Au9 Ba1 Bi2 (R-3m, No. 166)
functional: r2SCAN
(ρλ)_max (worst transport axis): 28.5 ×10⁻¹⁶ Ω m²

C1 Hf2 Ni2 Rh4 (I4/mmm, No. 139)
functional: r2SCAN
(ρλ)_max (worst transport axis): 366 ×10⁻¹⁶ Ω m²

Al3 Cu2 Ru1 (P4/mmm, No. 123)
functional: r2SCAN
(ρλ)_max (worst transport axis): 24.1 ×10⁻¹⁶ Ω m²

Ba2 Cu1 O6 Os1 (I4/mmm, No. 139)
functional: r²SCAN+U
(ρλ)_max (worst transport axis): 44.1 ×10⁻¹⁶ Ω m²
current spin polarization: 30 %